{"formula": "LaSbTe", "sg": "P4/nmm", "xc": "DFT (PBE)", "remark": "doubtful", "density of states within about 0.2 eV of the Fermi energy [states/eV per atom]": 0.220}
{"formula": "ordered Sn0.125Ge0.875", "sg": "P3m1", "case": "neutral Ge vacancy defect (site 5 of 7), 32-atom supercell, Sn-rich conditions", "xc": "DFT (PBE)", "remark": "doubtful", "formation energy E_f [eV]": 2.1}
{"formula": "GeSiSn", "sg": "C2/m", "case": "(001) slab, hydrogen-terminated film, 5.3 Å thick", "xc": "DFT (PBEsol)", "z_max − z_min of the non-H nuclei in the slab [angstrom]": 3.860, "smallest separation between two non-hydrogen atoms [angstrom]": 2.356}
{"formula": "Cl12CsSn2Tl3", "sg": "P-4m2", "xc": "DFT (PBEsol)", "E_form [eV atom⁻¹]": -1.2}
{"formula": "Bi3Cs12Sb", "sg": "Pm-3m", "xc": "LAK", "remark": "doubtful: the cell and its end members may not have kept one structure", "ΔE_mix vs. Fm-3m Cs3Sb and Fm-3m Cs3Bi [meV/atom]": 0.893}
{"formula": "CoOPdSe", "sg": "R3m", "case": "(11-20) slab, 4.8-Å-thick slab", "xc": "DFT (PBE)", "E_vac − EF [eV]": 5.0}
{"formula": "As2BaCo2", "sg": "I4/mmm", "case": "(101) slab, 7.3-Å-thick slab", "xc": "DFT (PBEsol)", "E_surf [J/m²]": 1.1}
{"formula": "HfS5SeSn2", "sg": "P3m1", "case": "neutral S vacancy defect (site 2 of 5), supercell of 36 atoms", "xc": "r2SCAN+D3(BJ)", "average outward displacement of the defect's nearest neighbors [angstrom]": 0.013, "largest displacement of a host atom [angstrom]": 0.676}
{"formula": "SiGeN2O", "sg": "P21", "xc": "PBE0@PBE", "theoretical bandgap energy [eV]": 5.9}
{"formula": "BiSbTe3", "sg": "P2/m", "case": "two-dimensional (2D) nanosheet, 1-layer-thick film", "xc": "HSE06@PBE", "IP [eV]": 5.3}
{"formula": "C49 HfSi2", "sg": "Cmcm", "case": "(001) surface, 9.1 Å film", "xc": "PET-MAD-S 1.6 (machine-learned potential)", "E_surf [J/m²]": 1.8}
{"formula": "AlF5Fe", "sg": "Immm", "case": "(100) slab, 5.4-Å-thick slab", "xc": "DFT (PBE)", "total magnetic moment per atom [μ_B/atom]": 0.6}
{"formula": "ordered WS0.5Se1.5", "sg": "P3m1", "case": "neutral interstitial H atom, supercell of 24 atoms", "xc": "DFT (PBE)", "theoretical largest gap near EF [eV]": 0.494, "theoretical E_gap (HOMO-LUMO) [eV]": 0.000}
{"formula": "orthorhombic ZnGeN2", "sg": "Pna21", "case": "(100) surface, 5.4 Å film", "xc": "DFT (PBEsol)", "theoretical bandgap energy [eV]": 1.5, "experiment": "bulk ZnGeN2 (Pna21): band gap 3.4 eV (direct)"}
{"formula": "GeSiW", "sg": "Pmmn", "case": "(010) slab, 4.0-Å-thick slab", "xc": "DFT (r2SCAN)", "E_surf [J/m²]": 2.0}
{"formula": "LaBiFe2O6", "sg": "R3", "xc": "PET-OMat-S (machine-learned potential)", "Voigt–Reuss–Hill shear modulus [GPa]": 62.49, "Hill Young's modulus EH [GPa]": 159.7, "second-order elastic constant C11 [GPa]": 247.1, "second-order elastic constant C12 [GPa]": 116.2, "second-order elastic constant C13 [GPa]": 61.92, "second-order elastic constant C33 [GPa]": 155.6}
{"formula": "GeSeSnTe", "sg": "R3m", "case": "(11-20) slab, 8.3-Å-thick slab", "xc": "DFT-LDA", "IP [eV]": 4.9}
{"formula": "B4Al4P6SbAs", "sg": "Imm2", "xc": "PET-OMAD-S+D3(BJ) (machine-learned potential)", "volume [Å^3/atom]": 16}
{"formula": "AlGaNi8Y2", "sg": "Cmmm", "case": "neutral interstitial C atom, supercell of 36 atoms", "xc": "DFT (PBEsol)", "largest displacement of a host atom [angstrom]": 0.490}
{"formula": "Cu3Al", "sg": "Pmmn", "case": "(100) surface, 6.4 Å film", "xc": "PBEsol+D3(BJ)", "E_vac − EF [eV]": 4.9}
{"formula": "S2SeSnTeW", "sg": "P3m1", "case": "neutral Se vacancy defect, supercell of 24 atoms", "xc": "rVV10", "average outward displacement of the defect's nearest neighbors [angstrom]": 0.070, "largest displacement of a host atom [angstrom]": 0.425}
{"formula": "MoNTi", "sg": "I-4m2", "case": "(100) slab, 4.2-Å-thick slab", "xc": "DFT (r2SCAN)", "E_vac − EF [eV]": 3.7}
{"formula": "Co2Si2Zr", "sg": "I4/mmm", "xc": "DFT (PBEsol)", "unit-cell parameter a [angstrom]": 3.705, "c-axis length [angstrom]": 9.582}
{"formula": "AgP4TiZn3", "sg": "P-43m", "case": "P-site C, 1/16 substitution", "xc": "PET-OMat-S (machine-learned potential)", "ΔE_sub [eV]": 2.9}
{"formula": "CdO6Zn5", "sg": "P3m1", "case": "Zn-site In (site 2 of 5), 20% In-doped", "xc": "DFT (PBE)", "remark": "doubtful", "total spin moment per cell [μ_B]": 0.188, "highest spin magnetic moment among all atomic sites [μ_B]": 0.047}
{"formula": "stannite-type CZTS", "case": "Zn-site Sb, 1/4 substitution", "xc": "DFT (PBEsol)", "ΔE_sub [eV]": 2.8}
{"formula": "C4MoNbZr2", "sg": "C2/m", "case": "neutral Zr on the Nb site, 32-atom cell, chemical potentials of the pure elements", "xc": "DFT (r2SCAN)", "remark": "doubtful: it includes the strain energy of another functional's geometry", "formation energy E_f [eV]": -0.5}
{"formula": "Al2CoCu", "sg": "P4/mmm", "case": "neutral Co on the Al site, 32-atom cell, chemical potentials of the pure elements", "xc": "DFT-LDA", "formation energy E_f [eV]": 1.3}
{"formula": "FeNbZn2", "sg": "P4/mmm", "case": "(110) slab, 5.8-Å-thick slab", "xc": "DFT (PBE)", "remark": "doubtful: it includes the strain energy of another functional's geometry", "E_surf [J/m²]": 1.9}
{"formula": "B2CoNi", "sg": "Amm2", "xc": "DFT (PBE)", "density of states within about 0.4 eV of the Fermi energy [states/eV per atom]": 0.475}
{"formula": "Hf2TiCN2", "sg": "P-3m1", "case": "neutral Hf vacancy, 24-atom cell, from the pure elements", "xc": "PET-OMat-S (machine-learned potential)", "formation energy E_f [eV]": 5.2}
{"formula": "GaAlN2", "sg": "P3m1", "case": "neutral Al vacancy, 36-atom cell", "xc": "PBE0@PBE", "theoretical largest gap near EF [eV]": 1.902, "theoretical E_gap (HOMO-LUMO) [eV]": 1.109, "total spin moment per cell [μ_B]": 3, "highest spin magnetic moment among all atomic sites [μ_B]": 0.243}